Task: estimate the r2SCAN+rVV10 result for the reaction HfI4 → HfI3* + I* at a full inhibitor layer of butanal (bound by butanal → C4H7O* + ½ H2; 3.8 per nm²) on clean (0001) facet of Ru (lateral cell area: 1.57 nm²) (remark: the inhibitors move aside, over an unknown barrier).
Answer: Hf–I distance of the forming or breaking bond in the activated complex 3.05 Å and I–Ru distance of the forming or breaking bond in the activated complex 3.44 Å

Task: estimate the rev-vdW-DF2 on r2SCAN+rVV10 geometries result for Al adatom on free-standing O-doped 1H-MoS$_2$ monolayer (one upper-face S replaced by O) (remark: not checked against measurements).
Answer: top-to-bottom penetration barrier (E$_b$) from the as-landed adsorbed state 4.34 eV and out-of-plane diffusion barrier across the sheet from the bottom side, from the landing site 3.64 eV

Task: estimate the ωB97X-D3(BJ) result for gaseous AsOBr⁺ (doublet, cation of: bromooxoarsenic).
Answer: zero-point energy 0.076 eV

Task: estimate the HSE06-D3//r2SCAN+rVV10 result for HCl adsorbed on bare In0.5Ga0.5As(110) (coverage 0.69 per nm², intact) (remark: the same calculation in r2SCAN+rVV10 missed its lab check; the alloy is an ordered stand-in; at best metastable, as a reacted form is lower in r2SCAN+rVV10).
Answer: adsorption energy E$_{ads}$ (negative = exothermic) -0.55 eV